CH3OH* dissociation into CH3* and OH* on Ru(0001) with 2.0 preadsorbed CH2CHCHCH2 per nm², A = 1.02 nm² by RPBE//rev-vdW-DF2 (remark: a structure isn't fully relaxed; a lower path, on which other bonds change too, may exist; it binds differently on the clean surface) → ΔETS relative to the clean surface (gas-phase reference for both) -0.31 eV
CH3CH(CH3)OH* → CH3CH(CH3)O* + H* on Mo(110) already carrying 2.9 × 10¹⁴ (CH3)3CN/cm², A = 1.75 nm² by optB88-vdW//rev-vdW-DF2 (remark: the same calculation in rev-vdW-DF2 missed its lab check on clean surfaces' barriers; the clean surface's cell may differ in width) → ΔETS relative to the clean surface (gas-phase reference for both) 0.42 eV
HCHO* → HCO* + H* on Ir(111) precovered with 7.8 Cl/nm², A = 1.03 nm² by optB88-vdW//rev-vdW-DF2 (remark: the same calculation in rev-vdW-DF2 missed its lab check on clean surfaces' barriers; the layer rearranges into a higher form than its reference, and a lower one may exist; the search may have missed a lower arrangement of the layer; the clean surface's value is doubtful) → ΔETS relative to the clean surface (gas-phase reference for both) 0.85 eV